Crystal; Space group; Theory; Bulk modulus (K) [GPa]
Ga2TeS2; Cc; r2SCAN+rVV10; 31.2